Task: estimate the PBEsol on rescaled r²SCAN geometries result for an unsupported (100) film with a thickness of 2.9 nm, made of TaC (tantalum monocarbide) (Fm-3m, No. 225) (13-atomic-layer film with current flowing along [001] at 300 K) (remark: not checked against measurements).
Answer: conductance per unit width in the ballistic limit (Fermi energy shifted by -0.2 eV) 31.0 G₀/nm, conductance per unit width in the ballistic limit (Fermi energy shifted by -0.1 eV) 32.8 G₀/nm, conductance per unit width in the ballistic limit (Fermi energy shifted by +0.1 eV) 36.2 G₀/nm and conductance per unit width in the ballistic limit (Fermi energy shifted by +0.2 eV) 37.4 G₀/nm

Q: What does RPBE on rescaled r²SCAN geometries give for an unsupported (001) film with a thickness of 2.93 nm, made of TaAs (tantalum arsenide) (I41md, No. 109) (at 300 K, transport along the less conducting in-plane <100> axis, 20 atomic planes, top and bottom surfaces differ, upper one terminated by Ta) (remark: not checked against measurements)?
A: The ballistic conductance divided by width (Gb/W) is 7.41 G₀/nm, the ballistic conductance per unit cross-sectional area is 0.194 ×10¹⁵ S/m², the ballistic conductance per unit area normalised by its bulk value is 4.79, the CRTA conductivity divided by the bulk value at identical τ is 3.38 and the G↑/(G↑ + G↓) in the ballistic limit (↑ = majority spin) is 48 %.

Q: What does RPBE on rescaled r²SCAN geometries give for an unsupported (0001) film with a thickness of 0.72 nm, made of TaN (tantalum mononitride) (P-6m2, No. 187) (5-atomic-layer slab, Ta termination on both surfaces, ordered F overlayer adsorbed on the upper one at a coverage of 6.7 atoms/nm², 300 K, current ∥ [11-20]) (remark: not checked against measurements; functionals differ widely on its moments)?
A: The ballistic conductance divided by width (Gb/W) is 4.63 G₀/nm, the ballistic conductance per unit cross-sectional area is 0.493 ×10¹⁵ S/m², the ballistic conductance per unit area normalised by its bulk value is 11.9, the CRTA conductivity divided by the bulk value at identical τ is 10.2 and the fraction of the adsorbate-free film's ballistic conductance along the same lattice direction is 0.565.

Task: estimate the PBEsol + non-self-consistent spin-orbit coupling on rescaled r²SCAN geometries result for an unsupported (001) film with a thickness of 1.42 nm, made of Os2Al3 (I4/mmm, No. 139) (10 atomic layers thick, terminated on each side by Al 1.26 Å above the next Os plane before relaxation, current in the [110] direction at 300 K) (remark: not checked against measurements).
Answer: ballistic conductance divided by width (Gb/W) 9.10 G₀/nm, ballistic conductance per unit cross-sectional area 0.498 ×10¹⁵ S/m², ballistic conductance per unit area normalised by its bulk value 0.898 and CRTA conductivity divided by the bulk value at identical τ 1.24

Q: What does PBEsol on rescaled r²SCAN geometries give for a free-standing 1.32 nm thick (101) film of Pt2Si (I4/mmm) (12 atomic layers, both faces Pt-terminated and cut 0.82 Å above the next Si layer, 300 K, current along [1-1-1]) (remark: not checked against measurements)?
A: The ballistic conductance divided by width (Gb/W) is 7.29 G₀/nm, the ballistic conductance per unit cross-sectional area is 0.431 ×10¹⁵ S/m², the ballistic conductance per unit area normalised by its bulk value is 0.530 and the CRTA conductivity divided by the bulk value at identical τ is 0.384.

Task: estimate the RPBE on rescaled r²SCAN geometries result for a free-standing 0.24 nm thick (110) film of ScAl (Pm-3m) (1 atomic layer, 300 K, current along [001]) (remark: not checked against measurements; the relaxation wasn't fully converged).
Answer: conductance per unit width in the ballistic limit (Fermi energy shifted by -0.2 eV) 4.79 G₀/nm, conductance per unit width in the ballistic limit (Fermi energy shifted by -0.1 eV) 4.51 G₀/nm, conductance per unit width in the ballistic limit (Fermi energy shifted by +0.1 eV) 3.73 G₀/nm and conductance per unit width in the ballistic limit (Fermi energy shifted by +0.2 eV) 3.48 G₀/nm

Q: What does PBEsol on rescaled r²SCAN geometries give for an unsupported (110) film with a thickness of 1.75 nm, made of HfN (hafnium mononitride) (Fm-3m, No. 225) (11-atomic-layer film with current flowing along [1-10] at 300 K) (remark: not checked against measurements)?
A: The conductance per unit width in the ballistic limit (Fermi energy shifted by -0.2 eV) is 19.7 G₀/nm, the conductance per unit width in the ballistic limit (Fermi energy shifted by -0.1 eV) is 19.5 G₀/nm, the conductance per unit width in the ballistic limit (Fermi energy shifted by +0.1 eV) is 21.0 G₀/nm and the conductance per unit width in the ballistic limit (Fermi energy shifted by +0.2 eV) is 20.2 G₀/nm.

Q: What does PBEsol on rescaled r²SCAN geometries give for an unsupported (0001) film with a thickness of 2.23 nm, made of Re (rhenium) (P63/mmc, No. 194) (10-atomic-layer film with current flowing along [1-100] at 300 K) (remark: not checked against measurements)?
A: The ballistic conductance divided by width (Gb/W) is 31.5 G₀/nm, the ballistic conductance per unit cross-sectional area is 1.10 ×10¹⁵ S/m², the ballistic conductance per unit area normalised by its bulk value is 0.949 and the CRTA conductivity divided by the bulk value at identical τ is 0.942.

Q: What does PBEsol + non-self-consistent spin-orbit coupling on rescaled r²SCAN geometries give for an unsupported (0001) film with a thickness of 2.06 nm, made of Pd2Al3 (P-3m1, No. 164) (20 atomic layers thick, terminated on each side by Al 1.02 Å above the next Pd plane before relaxation, current in the [11-20] direction at 300 K) (remark: not checked against measurements)?
A: The conductance per unit width in the ballistic limit (Fermi energy shifted by -0.2 eV) is 14.8 G₀/nm, the conductance per unit width in the ballistic limit (Fermi energy shifted by -0.1 eV) is 14.0 G₀/nm, the conductance per unit width in the ballistic limit (Fermi energy shifted by +0.1 eV) is 13.9 G₀/nm and the conductance per unit width in the ballistic limit (Fermi energy shifted by +0.2 eV) is 14.0 G₀/nm.

Task: estimate the PBEsol on rescaled r²SCAN geometries result for a free-standing 1.69 nm thick (110) film of Al2Sc (Fd-3m) (13 atomic layers, both faces Al-terminated, 300 K, current along [001]) (remark: not checked against measurements).
Answer: ballistic conductance divided by width (Gb/W) 7.33 G₀/nm, ballistic conductance per unit cross-sectional area 0.337 ×10¹⁵ S/m², ballistic conductance per unit area normalised by its bulk value 0.631 and CRTA conductivity divided by the bulk value at identical τ 0.401

Task: estimate the r2SCAN result for an unsupported (110) film with a thickness of 1.3 nm, made of Al3Sc (scandium trialuminide) (Pm-3m, No. 221) (9-atomic-layer slab, Al termination on both surfaces, ordered N overlayer adsorbed on the upper one at a coverage of 4.2 atoms/nm², 300 K, current ∥ [001]) (remark: not checked against measurements).
Answer: ballistic conductance divided by width (Gb/W) 7.89 G₀/nm, ballistic conductance per unit cross-sectional area 0.470 ×10¹⁵ S/m², ballistic conductance per unit area normalised by its bulk value 0.809, CRTA conductivity divided by the bulk value at identical τ 0.513 and fraction of the adsorbate-free film's ballistic conductance along the same lattice direction 0.762

Q: What does r2SCAN give for an unsupported (11-20) film with a thickness of 0.65 nm, made of MoP (molybdenum phosphide) (P-6m2, No. 187) (4-atomic-layer slab, ordered O adsorption on the top side at a coverage of 5.6 × 10¹⁴ atoms/cm², conduction along [0001] at 300 K) (remark: not checked against measurements; a lower magnetic state may have been missed; magnetic here, unlike the bulk, perhaps spuriously; functionals differ widely on its moments; very sensitive to the Fermi level; another spin state competes)?
A: The ballistic conductance divided by width (Gb/W) is 3.36 G₀/nm, the ballistic conductance per unit cross-sectional area is 0.402 ×10¹⁵ S/m², the ballistic conductance per unit area normalised by its bulk value is 0.547, the CRTA conductivity divided by the bulk value at identical τ is 0.362, the G↑/(G↑ + G↓) in the ballistic limit (↑ = majority spin) is 36 % and the fraction of the adsorbate-free film's ballistic conductance along the same lattice direction is 0.690.

Task: estimate the r2SCAN result for an unsupported (01-11) film with a thickness of 1.87 nm, made of Ta2N (ditantalum nitride) (P-3m1, No. 164) (24 atomic layers thick, terminated on each side by Ta 0.18 Å above the next N plane before relaxation, current in the [11-2-3] direction at 300 K) (remark: not checked against measurements).
Answer: ballistic conductance divided by width (Gb/W) 14.3 G₀/nm, ballistic conductance per unit cross-sectional area 0.591 ×10¹⁵ S/m², ballistic conductance per unit area normalised by its bulk value 0.681 and CRTA conductivity divided by the bulk value at identical τ 0.397

Task: estimate the PBEsol + non-self-consistent spin-orbit coupling on rescaled r²SCAN geometries result for an unsupported (0001) film with a thickness of 1.32 nm, made of NbSi2 (niobium disilicide) (P6222, No. 180) (6-atomic-layer film with current flowing along [10-10] at 300 K) (remark: not checked against measurements).
Answer: ballistic conductance divided by width (Gb/W) 7.25 G₀/nm, ballistic conductance per unit cross-sectional area 0.428 ×10¹⁵ S/m², ballistic conductance per unit area normalised by its bulk value 1.23 and CRTA conductivity divided by the bulk value at identical τ 0.849

Q: What does r2SCAN give for an unsupported (101) film with a thickness of 0.75 nm, made of CuAl2 (copper dialuminide) (I4/mcm, No. 140) (12 atomic layers thick, terminated on each side by Al 0.34 Å above the next Cu plane before relaxation, ordered top-side N adsorption at 4.3×10¹⁴ atoms/cm², [010] transport at 300 K) (remark: not checked against measurements; partly reconstructed from the ideal cut)?
A: The ballistic conductance divided by width (Gb/W) is 4.18 G₀/nm, the ballistic conductance per unit cross-sectional area is 0.433 ×10¹⁵ S/m², the ballistic conductance per unit area normalised by its bulk value is 0.466, the CRTA conductivity divided by the bulk value at identical τ is 0.295 and the fraction of the adsorbate-free film's ballistic conductance along the same lattice direction is 0.644.

Task: estimate the r2SCAN result for an unsupported (100) film with a thickness of 1.08 nm, made of PtAl2 (platinum dialuminide) (Fm-3m, No. 225) (7 atomic planes, both outermost planes Al, [001] transport at 300 K) (remark: not checked against measurements).
Answer: ballistic conductance divided by width (Gb/W) 10.4 G₀/nm, ballistic conductance per unit cross-sectional area 0.745 ×10¹⁵ S/m², ballistic conductance per unit area normalised by its bulk value 0.809 and CRTA conductivity divided by the bulk value at identical τ 0.647

Task: estimate the r2SCAN result for a free-standing 1.24 nm thick (010) film of TiSi2 (Fddd) (with a the shortest axis and c the longest, 18 atomic layers, both faces Si-terminated and cut 0.72 Å above the next Ti layer, with 4.9 H atoms/nm² adsorbed in an ordered layer on the top face, 300 K, current along [10-1]) (remark: not checked against measurements).
Answer: ballistic conductance divided by width (Gb/W) 6.21 G₀/nm, ballistic conductance per unit cross-sectional area 0.389 ×10¹⁵ S/m², ballistic conductance per unit area normalised by its bulk value 0.668, CRTA conductivity divided by the bulk value at identical τ 0.415 and fraction of the adsorbate-free film's ballistic conductance along the same lattice direction 0.844

Q: What does PBEsol + non-self-consistent spin-orbit coupling give for an unsupported (111) film with a thickness of 1.13 nm, made of Pt (platinum) (Fm-3m, No. 225) (5-atomic-layer slab, ordered O adsorption on the top side at a coverage of 7.5 × 10¹⁴ atoms/cm², conduction along [1-21] at 300 K) (remark: not checked against measurements)?
A: The ballistic conductance divided by width (Gb/W) is 15.9 G₀/nm, the ballistic conductance per unit cross-sectional area is 1.09 ×10¹⁵ S/m², the ballistic conductance per unit area normalised by its bulk value is 0.613, the CRTA conductivity divided by the bulk value at identical τ is 0.430 and the fraction of the adsorbate-free film's ballistic conductance along the same lattice direction is 0.720.

Q: What does r2SCAN give for an unsupported (110) film with a thickness of 1.14 nm, made of Cu (copper) (Fm-3m, No. 225) (9-atomic-layer slab, ordered O adsorption on the top side at a coverage of 5.5 × 10¹⁴ atoms/cm², conduction along [1-10] at 300 K) (remark: not checked against measurements)?
A: The conductance per unit width in the ballistic limit (Fermi energy shifted by -0.2 eV) is 8.35 G₀/nm, the conductance per unit width in the ballistic limit (Fermi energy shifted by -0.1 eV) is 8.92 G₀/nm, the conductance per unit width in the ballistic limit (Fermi energy shifted by +0.1 eV) is 10.3 G₀/nm and the conductance per unit width in the ballistic limit (Fermi energy shifted by +0.2 eV) is 9.96 G₀/nm.

Q: What does r2SCAN give for a free-standing 1.38 nm thick (010) film of PdSi (Pnma) (8 atomic layers, 300 K, current along [001]) (remark: not checked against measurements)?
A: The conductance per unit width in the ballistic limit (Fermi energy shifted by -0.2 eV) is 4.81 G₀/nm, the conductance per unit width in the ballistic limit (Fermi energy shifted by -0.1 eV) is 5.42 G₀/nm, the conductance per unit width in the ballistic limit (Fermi energy shifted by +0.1 eV) is 6.21 G₀/nm and the conductance per unit width in the ballistic limit (Fermi energy shifted by +0.2 eV) is 6.78 G₀/nm.

Task: estimate the PBEsol on rescaled r²SCAN geometries result for an unsupported (111) film with a thickness of 1.19 nm, made of Au (gold) (Fm-3m, No. 225) (5-atomic-layer slab, ordered H adsorption on the top side at a coverage of 6.8 × 10¹⁴ atoms/cm², conduction along [1-21] at 300 K) (remark: not checked against measurements).
Answer: ballistic conductance divided by width (Gb/W) 10.3 G₀/nm, ballistic conductance per unit cross-sectional area 0.679 ×10¹⁵ S/m², ballistic conductance per unit area normalised by its bulk value 0.769, CRTA conductivity divided by the bulk value at identical τ 0.590 and fraction of the adsorbate-free film's ballistic conductance along the same lattice direction 0.783

Q: What does r2SCAN give for a free-standing 1.17 nm thick (10-10) film of Ru (P63/mmc) (10 atomic layers, both faces Ru-terminated and cut 0.78 Å above the next layer, with 8.7 H atoms/nm² adsorbed in an ordered layer on the top face, 300 K, current along [0001]) (remark: not checked against measurements; magnetic here, unlike the bulk, perhaps spuriously; functionals differ widely on its moments)?
A: The conductance per unit width in the ballistic limit (Fermi energy shifted by -0.2 eV) is 14.4 G₀/nm, the conductance per unit width in the ballistic limit (Fermi energy shifted by -0.1 eV) is 14.9 G₀/nm, the conductance per unit width in the ballistic limit (Fermi energy shifted by +0.1 eV) is 13.6 G₀/nm and the conductance per unit width in the ballistic limit (Fermi energy shifted by +0.2 eV) is 14.5 G₀/nm.

Q: What does PBEsol on rescaled r²SCAN geometries give for an unsupported (111) film with a thickness of 3.08 nm, made of Rh (rhodium metal) (Fm-3m, No. 225) (14-atomic-layer slab, ordered O adsorption on the top side at a coverage of 8 × 10¹⁴ atoms/cm², conduction along [10-1] at 300 K) (remark: not checked against measurements)?
A: The ballistic conductance divided by width (Gb/W) is 61.2 G₀/nm, the ballistic conductance per unit cross-sectional area is 1.55 ×10¹⁵ S/m², the ballistic conductance per unit area normalised by its bulk value is 0.667 and the CRTA conductivity divided by the bulk value at identical τ is 0.472.

Q: What does r2SCAN give for a free-standing 3 nm thick (010) film of NiSi (Pnma) (18 atomic layers, with 3.5 H atoms/nm² adsorbed in an ordered layer on the top face, 300 K, current along [100]) (remark: not checked against measurements)?
A: The conductance per unit width in the ballistic limit (Fermi energy shifted by -0.2 eV) is 18.3 G₀/nm, the conductance per unit width in the ballistic limit (Fermi energy shifted by -0.1 eV) is 18.6 G₀/nm, the conductance per unit width in the ballistic limit (Fermi energy shifted by +0.1 eV) is 21.2 G₀/nm and the conductance per unit width in the ballistic limit (Fermi energy shifted by +0.2 eV) is 22.3 G₀/nm.